r²SCAN predicts that ordered YTa0.5Nb0.5O4 (P2, No. 3) (under 4 GPa pressure) (remark: doubtful: the k-points may have missed a band edge, or a crossing of bands) has an average electron effective mass of 3.84 m_0. r²SCAN predicts that a sheet of Sn6MgZnO8 (+1% biaxial strain in its plane) has an average electron effective mass of 0.71 m_0. GLLB-SC gives MgPbSe2 (P3m1, No. 156) an average electron effective mass of 0.46 m_0. rev-vdW-DF2 gives h-BN (P6_3/mmc, No. 194) (-3% biaxial strain parallel to (0001)) an average electron effective mass of 0.53 m_0. DFT-LDA gives ordered W0.25Mo0.75Te2 (Imm2, No. 44) (remark: doubtful) an average electron effective mass of 0.45 m_0. GGA-PBEsol gives In2AlPAs2 (Imm2, No. 44) (applied [010]–[001] shear of +4.5%) an average electron effective mass of 0.05 m_0. DFT-LDA gives ordered Rb0.5K0.5NbO3 (P4/mmm, No. 123) an average electron effective mass of 0.36 m_0. GGA-PBEsol gives Cd2MgS3 (P3m1, No. 156) an average electron effective mass of 0.16 m_0. GLLB-SC gives ordered Ge1.5Si1.5N4 (C2, No. 5) (+1% strain along [100], no Poisson relaxation) an average electron effective mass of 0.33 m_0. r²SCAN predicts that K2TaSbO6 (Fm-3m, No. 225) has an average electron effective mass of 0.35 m_0. r²SCAN gives ordered Sc0.75Al0.25N (Cm, No. 8) an average electron effective mass of 0.49 m_0. PBE+D3(BJ) gives GaAlO3 (Cm, No. 8) (+1% biaxial strain parallel to (001), zero out-of-plane strain) an average electron effective mass of 0.30 m_0. GGA-PBE gives ordered Sc0.25Ga0.25Al0.5N (P-42m, No. 111) (applied [001]–[100] shear of +2.25%) an average electron effective mass of 0.31 m_0. GGA-PBEsol predicts that willemite-II Si3N4 (under 15 GPa pressure) has an average electron effective mass of 0.58 m_0. When Si3N4 (amorphous) is measured, the electron mass is 0.5 m_e (film, approximate value). PBE+D3 predicts that ordered Sb2Se1.5Te1.5 (Pmn2_1, No. 31) (remark: doubtful: the k-points may have missed a band edge, or a crossing of bands) has an average electron effective mass of 0.17 m_0. AM05 gives In3Al2BN6 (Cm) an average electron effective mass of 0.19 m_0. GGA-PBE gives ordered Ba0.5Ca0.5ZrO3 (Pmm2, No. 25) an average electron effective mass of 0.68 m_0. PBEsol+D3(BJ) predicts that ordered Si0.5Ge2.5N4 (Pm, No. 6) (+3% biaxial strain parallel to (001)) has an average electron effective mass of 0.26 m_0. r²SCAN predicts that Ge2Si (I-4m2) (-1% biaxial strain in the (110) plane) has an average electron effective mass of 0.27 m_0. RPBE gives GaPSe4 (I-4, No. 82) an average electron effective mass of 1.36 m_0. MS2 predicts that a two-dimensional structure of NiH2O2 has an average electron effective mass of 0.69 m_0. GGA-PBEsol gives KYPdO3 (Imm2, No. 44) an average electron effective mass of 0.47 m_0. DFT-LDA predicts that CsPbBr3 (Amm2, No. 38) ([010] axis strained uniaxially by +1.2%) has an average electron effective mass of 0.21 m_0. r²SCAN+rVV10 gives InBN2 (Aem2, No. 39) an average electron effective mass of 0.47 m_0.